DFT results

Within r²SCAN, the Ca2Cd5 (130) surface [Ibam] (remark: perhaps lowered by a distortion) is found to have a surface energy σ of 0.60 J m⁻².

Within r²SCAN, the Cu6CdFe2Sn3S12 (112) surface [I-4] (remark: perhaps lowered by a distortion) is found to have a surface energy σ of 0.46 J m⁻².

the MgPd2Sb (110) surface [Fm-3m] was studied in r²SCAN, where its surface energy σ equals 0.78 J m⁻².

Within r²SCAN+rVV10, the Y2Ge (100) surface [Pnma] is found to have a surface energy σ of 1.15 J m⁻².

Within r²SCAN+rVV10, the (111) surface of ZnSc2O4 [Fd-3m] is found to have a surface energy σ of 1.75 J m⁻².

Within r²SCAN, the (10-14) surface of rhombohedral Ca3SiO5 [R3m] is found to have a surface energy σ of 1.16 J m⁻².

the NaAsTe2 (201) surface [C2] was studied in r²SCAN+rVV10, where its surface energy σ equals 0.26 J m⁻².

the Fe12As5 (11-20) surface [R32] was studied in r²SCAN+rVV10, where its surface energy σ equals 1.43 J m⁻².

Within r²SCAN, the (100) surface of K2AlHF4 [P4/mmm] (remark: may be polar) is found to have a surface energy σ of 1.26 J m⁻².

The (331) surface of HfNb2Mo [Fm-3m] was studied in r²SCAN, where its surface energy σ equals 2.33 J m⁻².

the Fe2Pt (114) surface [I41/amd] was studied in r²SCAN, where its surface energy σ equals 2.08 J m⁻².

Within r²SCAN, the Li3Zn2SbO6 (110) surface [C2/m] is found to have a surface energy σ of 0.98 J m⁻².

the MgZr5Ru6 (121) surface [Immm] was studied in r²SCAN, where its surface energy σ equals 2.47 J m⁻².

the Mg3TcN4 (010) surface [Pmn21] was studied in r²SCAN, where its surface energy σ equals 1.12 J m⁻².

Within r²SCAN+rVV10, the KSc5Se8 (201) surface [C2/m] is found to have a surface energy σ of 0.52 J m⁻².

the Mn3CoSi4 (0001) surface [R3] was studied in r²SCAN, where its surface energy σ equals 1.98 J m⁻².